At the r2SCAN level, tetragonal Mg2Hg (P4/nmm, #129) shows a ΔEf of -0.17 eV per atom. Experimentally, Mg2Hg (phase not stated) has a formation enthalpy of -79.9 kJ/mol (298 K, Knudsen effusion mass spectrometry).